V monomer on Cu(111) by r2SCAN+rVV10 -> shortest interatomic distance to Cu at the equilibrium adsorption site (lowest in energy) 2.49 Å, adatom height at the lowest-energy site, relative to the outermost atom of the clean surface 1.96 Å, Bader charge at the preferred adsorption site 0.74 e, adatom local spin magnetic moment, magnitude, by Hirshfeld analysis at the energetically most favourable site 3.26 μB, E(hcp) − E(fcc) 0.016 eV